First-principles data

Calculations on Sn2TiO6 (space group P42/mnm, #136) with r²SCAN yield a magnetic moment per atom of 0.00 μB per atom. With anisotropic Eliashberg theory in r²SCAN, we obtain for Sc4BS3 (space group Cmmm) an anisotropic Eliashberg Tc with the r2SCAN functional (incl. SOC correction, if any) of 0.0 K. Calculations on MgP2O6 (space group C2/c) with r²SCAN yield a formation energy per atom of -2.60 eV per atom. With r²SCAN+rVV10, we obtain for L21 Ni2MgSb a current spin polarization P (majority minus minority) of 0.00 %, a root mean square Fermi velocity of 6.87 10⁵ m/s, a min. plasma freq. over all directions of 5.84 eV, a ρλ figure of merit of 10.1 10⁻¹⁶ Ω m², a product of bulk resistivity and mean free path along the most favourable axis of 10.1 10⁻¹⁶ Ω m² and a resistivity–mean free path product along the least favorable axis of 10.1 10⁻¹⁶ Ω m². Calculations on Lu2CdSe4 (space group Fd-3m) with strained cells' levels (r²SCAN, without spin-orbit coupling) yield a DP constant for holes of 0.9 eV. Calculations on Ga2MgSiN4 (space group I-42m, #121) with MPB, on r²SCAN+rVV10 with the gap of HSE06 yield a minimum pitch between two waveguides at 1310 nm of 1900 nm. With r²SCAN, we obtain for zircon-type gadolinium orthovanadate a phonon mean free path at which the normalized cumulative κL reaches 0.5 (BTE with r2SCAN, T = 300 K) of 38.3 nm and a fractional four-phonon contribution to the inverse lifetime of heat-carrying phonons at 300 K from Boltzmann transport theory at the r2SCAN level of 6.0 %. Calculations on orthorhombic perovskite barium metatitanate (100) with r²SCAN yield a surface energy γ of 1.13 J/m². Calculations on Mg5CdO6 (space group P-3m1) (temperature: 300) with r²SCAN yield a directionally averaged lattice thermal conductivity κl at 300 K for a monoisotopic composition (Peierls–Boltzmann equation, r2SCAN) of 14.54 W/(m K), a fractional four-phonon contribution to the inverse lifetime of heat-carrying phonons at 300 K from Boltzmann transport theory at the r2SCAN level of 8.8 % and a phonon mean free path at which the normalized cumulative κL reaches 0.5 (BTE with r2SCAN, T = 300 K) of 11.5 nm. Calculations on NiRh2 (space group Immm) with r²SCAN yield a shear elastic modulus of 114 GPa and a Young's modulus (Y) of 295 GPa. With HSE06, we obtain for MgTeO4 (space group P2/c, #13) a V/N of 11.0 Å³ per atom. Calculations on Mo2MgO6 (space group P21/c, #14) with HSE06 yield a V/N of 11.1 Å³ per atom.